First-principles data

formula, space group, system, functional, remark, bulk modulus B [GPa]
tetragonal Sr₂MgBN₃, #123, -, PET-OMAD-S (machine-learned potential), -, 80
tetragonal ordered Mg₀.₅Zn₀.₅SnAs₂, #82, -, GGA-PBEsol, -, 56
ZrPd2Sn, P63/mmc, -, PET-OMAD-S (machine-learned potential), -, 145
rhombohedral La₂Rh₃Al, #166, -, PET-OMat-S (machine-learned potential), -, 108
Rb4Na2AsP, P-6m2, -, PET-OMat-S+D3(BJ) (machine-learned potential), -, 15
tetragonal ZrNi₂Si₂, #139, P = 2.5 GPa, GGA-PBEsol, -, 196
rhombohedral ordered In₀.₈Al₀.₂Sb, #160, -, PET-OMAD-S (machine-learned potential), -, 42
triclinic MgZnCdO₃, #1, -, GGA-PBEsol, -, 121
Cs2NaLiZn2O4, Cm, -, MACE-MPA-0 (machine-learned potential), -, 35
Ti4FeNi, P4/mmm, -, GGA-PBEsol, -, 160
orthorhombic Ta₂W₂CN₃, #25, -, MACE-MPA-0 (machine-learned potential), -, 383
tetragonal MgTi₂Pd₃, #123, -, EAM (force field), doubtful: it relaxed to a cell whose proportions differ from the given one's by over 8%, 108
hexagonal FrLuO₂, #194, -, GGA-PBEsol, -, 92
orthorhombic ScNi₅, #65, -, GGA-PBEsol, -, 182
cubic InNiSb, #216, -, DFT-LDA, -, 105
hexagonal ZrNbN₂, #174, -, PET-MAD-S 1.6 (machine-learned potential), -, 247
tetragonal CdCo₂P₂, #139, -, SevenNet-l3i5 (machine-learned potential), -, 147
SrCuSn, P4/nmm, -, GGA-PBEsol, -, 47
tetragonal NbMo₃, #123, -, DFT-LDA, -, 266
orthorhombic Ag₂GeTe₂O, #36, -, GGA-PBEsol, -, 34
trigonal InGa₅P₃As₃, #156, -, MACE-MPA-0 (machine-learned potential), -, 68
tetragonal ordered WGe₀.₅Si₁.₅, #99, -, HSE, -, 229
In7N3Sb4, R3, -, GGA-PBEsol, -, 67
orthorhombic ordered Si₀.₅Ge₀.₅SSe, #74, -, rVV10, -, 21
cubic RuNi₃Si₈, #221, -, MACE-MPA-0 (machine-learned potential), -, 164
hexagonal WRu₅, #189, -, GGA-PBEsol, -, 343
CuCdHgAs2O8, P1, -, GGA-PBEsol, -, 58
hexagonal Sr₃ZnGe₃Si₂, #189, -, GGA-PBEsol, -, 46
cubic VPtGa, #216, -, PET-OMAD-S (machine-learned potential), -, 168
MoNiGe, Imma, -, PET-OMat-S (machine-learned potential), -, 195
CaMg2CdO4, Cmmm, -, GGA-PBEsol, -, 140
NbPdSi, P63/mmc, -, HSE, -, 208